Formula; Symmetry; System; Method; Remark; Surface energy [J/m²]
WTa₄C₅; C2/m, #12; (100) surface plane, thickness t = 4.5 Å; vdW-DF-cx; doubtful: it includes the strain energy of another functional's geometry; 3.88
Al₃CuAg₃; I4mm, #107; (110) surface plane, thickness t = 8.4 Å; DFT (PBEsol); -; 1.04
ZrCoPt2; I4/mmm; (100) surface, 7.8 Å film; SevenNet-l3i5 (machine-learned potential); -; 1.93
Cr2GaC; R-3m; (11-20) surface, 8.5 Å film; WC; doubtful: it includes the strain energy of another functional's geometry; 2.49
NbHf₃N₄; R3̄m, #166; (112̄0) surface plane, thickness t = 6.3 Å; HSE06 hybrid DFT; doubtful: it includes the strain energy of another functional's geometry; 2.71
PdCrAs; Pnma, #62; (010) surface plane, thickness t = 3.8 Å; r2SCAN meta-GGA; -; 1.12
D023 Ag₃Mg; I4/mmm, #139; (100) surface plane, thickness t = 6.1 Å; PET-MAD-S 1.6 (machine-learned potential); -; 1.04
Al₄MgSr; P6/mmm, #191; (101̄0) surface plane, thickness t = 16.1 Å; r2SCAN+SOC; -; 1.08
WYN₃; Cmcm, #63; (001) surface plane, thickness t = 9.0 Å; PET-OMAD-S (machine-learned potential); -; 1.21
SrBiO2Cl; P21/m; (010) surface, 4.2 Å film; DFT (PBEsol); -; 0.45
Al₄CuRu; P4/nbm, #125; (100) surface plane, thickness t = 11.9 Å; rev-vdW-DF2; doubtful: it includes the strain energy of another functional's geometry; 1.72
Ni₂Nb₂GeSi; Pmc2₁, #26; (010) surface plane, thickness t = 14.2 Å; HSE06 hybrid DFT; doubtful: it includes the strain energy of another functional's geometry; 2.61
Al₂Pd₄Mg₃; P3̄m1, #164; (101̄0) surface plane, thickness t = 11.3 Å; HSE03; doubtful: it includes the strain energy of another functional's geometry; 1.37
CoRuP2; P21/m; (001) surface, 17.3 Å film; optPBE-vdW; doubtful: it includes the strain energy of another functional's geometry; 1.64
RuIr3; R-3m; (11-20) surface, 8.1 Å film; PET-OMat-S (machine-learned potential); -; 2.89
RuNbTa₂; Fm3̄m, #225; (110) surface plane, thickness t = 11.3 Å; r2SCAN meta-GGA; -; 2.70
ZnHg₂Te₃; I4̄m2, #119; (100) surface plane, thickness t = 11.2 Å; PBEsol+D3; doubtful: it includes the strain energy of another functional's geometry; 0.36
Cu₅Co₂; Immm, #71; (100) surface plane, thickness t = 3.7 Å; PET-OMat-S (machine-learned potential); -; 1.88
Pt₂Ru; I4/mmm, #139; (001) surface plane, thickness t = 11.7 Å; rev-vdW-DF2; doubtful: it includes the strain energy of another functional's geometry; 1.99
Cd4HgS4Te; Imm2; (100) surface, 6.4 Å film; r2SCAN meta-GGA; -; 0.39
FeIrPt6; I4/mmm; (100) surface, 9.6 Å film; r2SCAN meta-GGA; -; 2.32
TaYN₂O; Pmc2₁, #26; (010) surface plane, thickness t = 18.4 Å; r2SCAN+D3(BJ); doubtful: it includes the strain energy of another functional's geometry; 1.22
PdRh₂Mg₆; P3̄m1, #164; (101̄0) surface plane, thickness t = 7.8 Å; DFT (PBEsol); -; 1.41
Co₂SrGeP; I4mm, #107; (100) surface plane, thickness t = 7.5 Å; r2SCAN+rVV10; doubtful: it includes the strain energy of another functional's geometry; 1.61